DFT results

Q: What does B3LYP-D4/C-PCM give for the fifth transition state in the aqueous cleavage of the Si-N bond of Si(NH2)3-NHSi(OH)3 (a cluster model of silicon nitride) by water (3 further explicit waters, in pure water, associative path; at this point: Si-N breaks)?
A: The Si-N distance (bond to the leaving group) is 2.757 Å and the magnitude of the imaginary frequency is 41 cm-1.

Q: What does PBE0-D3(BJ) on r2SCAN+rVV10 geometries give for one Cl2 molecule in SiCO glass without hydrogen (carbon content 9 at.%, represented by Si$_{42}$C$_{10}$O$_{64}$) (remark: not checked against measurements; the glass is a bond-switching model; for the intact gas, which may also react with the glass; may be too low, as a cell with no path isn't counted; in some cells the top is approximate, as no saddle converged)?
A: The barrier to permeation (highest point of the easiest path through the glass, relative to the free gas, median over 4 cells) is 0.75 eV and the barrier to diffusion (highest point of the easiest path through the glass, relative to the lowest site, median over 4 cells) is 1.36 eV.

Q: What does HSE06 on r2SCAN geometries give for an In atom (bonded to 7 O; 3.45 Å from the defect) at an O vacancy holding two H (charge +2; as one H on metal and a hydroxyl; the missing O was bonded to 4 In; nearest metals In at 2.1 Å, In at 2.5 Å, In at 2.8 Å, In at 2.9 Å and In at 3.5 Å) in am-In$_{2}$O$_{3}$ (remark: such values missed their lab check, which had only other elements; a learned potential made the glass)?
A: The quadrupole coupling C_Q of ¹¹⁵In is 107 MHz.

Q: What does r²SCAN give for the Ta atom at the [1$\bar{1}$00]-axis symmetric tilt grain boundary on the (11$\bar{2}$2) plane of hcp Ru (one segregated atom for every 0.95 nm² of boundary) (remark: not checked against measurements; the host has moments that may be an artifact)?
A: The free-surface segregation energy from a substitutional site in bulk Ru (negative if bound) (solute at its most stable site on either fracture surface) is -0.40 eV.

Task: estimate the HSE06-D3(BJ)//r2SCAN+rVV10 result for the reaction SiMe3(NMe2) → SiMe3* + NMe2* (dissociative adsorption) on bare ($\bar{1}$11) surface of monoclinic ZrO$_{2}$ (1.33 nm² surface cell) (remark: r2SCAN+rVV10 missed its lab check on barriers; a lower path may exist).
Answer: activation barrier (from the adsorbed state) 0.96 eV, transition-state energy (relative to the separated reactants) -0.52 eV, reverse barrier 0.59 eV and overall barrier (largest rise from any state to a later one) 0.96 eV

Q: What does r2SCAN+rVV10 give for the reaction SiH4(g) → SiH3* + H* (dissociative adsorption; SiH3 goes to the Al adatom and H to the N rest atom) at an adatom and the nearest rest atom (bare Al and bare N) on bare AlN(000$\bar{1}$)-2×2 surface with Al adatoms (1.00 nm² surface cell) (remark: this method missed its lab check on barriers; a lower path may exist)?
A: The activation barrier (from the adsorbed state) is 0.19 eV, the transition-state energy (relative to the separated reactants) is -0.47 eV and the reverse barrier is 2.15 eV.

Q: What does DD-PBE0 on HSE06 geometries give for Cl on O's site next to a vacancy of Al in alpha-Al2O3 (space group R-3c) (charge +1, spin 1/2, about C1 symmetry, nucleus: Al with 6 O at 1.80 to 1.98 Å, 1.92 Å from the atom with the most spin) (remark: the ground state is unsure; the isotropic part lacks core polarization)?
A: The isotropic ²⁷Al hyperfine coupling a is -15.3 MHz and the axial ²⁷Al hyperfine coupling b (A∥ = a + 2b) is 0.87 MHz.

Q: What does r2SCAN with HSE06 band edges + a polaron self-interaction correction give for Br on O's site in rutile TiO2 (space group P42/mnm) (remark: such peaks were too low in GaN; this method missed its lab check on levels)?
A: The emission peak if radiative (hole capture at charge 0) is 2.59 eV.